Calculated properties

hexagonal Nb3Se4(10-10) on α-Pt2Si(101) was studied in r2SCAN+rVV10, where its W_sep equals 1.52 J m-2, its closest atomic contact across the interface equals 2.57 angstrom and its CPD equals -1.40 eV. cubic ZrRu(110) on tetragonal Ga2AsP(100) [zincblende (110)] was studied in r2SCAN+rVV10 (remark: this method failed a lab check: work of separation), where its W_sep equals 2.90 J m-2. R-3m AgInO2(01-12) on F-43m GaP(110) was studied in r2SCAN+rVV10, where its W_sep equals 0.97 J m-2, its closest atomic contact across the interface equals 1.91 angstrom and its dipole-induced potential shift at the interface equals -0.64 eV. Within r2SCAN+rVV10, F-43m ZnS(110) on R-3c CaCO3(21-34) is found to have a W_sep of 0.50 J m-2, a closest atomic contact across the interface of 2.02 angstrom and a dipole-induced potential shift at the interface of 1.17 eV. Within r2SCAN+rVV10, cubic CaO(100) on monazite-type LaVO4(010) is found to have a W_sep of 0.71 J m-2, a closest atomic contact across the interface of 1.97 angstrom and a dipole-induced potential shift at the interface of -1.70 eV. Within r2SCAN+rVV10, P43212 ZnP2(001) on Cmc21 Cs2S3(010) is found to have a W_sep of 0.46 J m-2, a closest atomic contact across the interface of 2.39 angstrom and a dipole-induced potential shift at the interface of 3.02 eV. NaCl-type NdSb(100) on tetragonal TmOI(001) was studied in r2SCAN+rVV10 (remark: this method failed a lab check: work of separation), where its W_sep equals 0.26 J m-2. Within r2SCAN+rVV10, rhombohedral GeTe(11-20) on tetragonal ZnGeP2(110) is found to have a W_sep of 0.69 J m-2, a closest atomic contact across the interface of 2.41 angstrom and a dipole-induced potential shift at the interface of -0.25 eV. Within r2SCAN+rVV10, orthorhombic RuSb2(010) on orthorhombic CaCl2(100) is found to have a W_sep of 0.23 J m-2, a closest atomic contact across the interface of 2.60 angstrom and a dipole-induced potential shift at the interface of -0.21 eV. the Os(0001)/MoN(10−10) interface was studied in r2SCAN+rVV10, where its W_sep equals 3.62 J m-2, its W_adh (upper limit 2 × metal surface energy) equals 3.62 J m-2, its equilibrium contact angle equals 90 ° and its equilibrium interface separation deq equals 1.88 angstrom. Within r2SCAN+rVV10, hexagonal TaSi2(0001) on orthorhombic PdGe(101) is found to have a W_sep of 3.22 J m-2, a closest atomic contact across the interface of 2.30 angstrom and a CPD of -0.32 eV. Within r2SCAN+rVV10, MAX-phase Ti2AlN(10-10) on hexagonal Hf(10-10) is found to have a W_sep of 2.67 J m-2, a closest atomic contact across the interface of 2.23 angstrom and a CPD of 0.09 eV. Within r2SCAN+rVV10, CsCl-type PrCd(100) on rock-salt CdO(100) (remark: this method failed a lab check: work of separation) is found to have a W_sep of 2.21 J m-2. fcc Cu(100) on cubic ZnSe(100) was studied in r2SCAN+rVV10 (remark: this method failed a lab check: work of separation), where its W_sep equals 1.63 J m-2. Within r2SCAN+rVV10, cubic MgSe(100) on monoclinic As2Te3(001) is found to have a W_sep of 0.36 J m-2, a closest atomic contact across the interface of 2.89 angstrom and a dipole-induced potential shift at the interface of 0.07 eV. cubic GeTe(100) on cubic KHgF3(100) was studied in r2SCAN+rVV10, where its W_sep equals 1.48 J m-2, its closest atomic contact across the interface equals 1.80 angstrom and its dipole-induced potential shift at the interface equals -0.64 eV.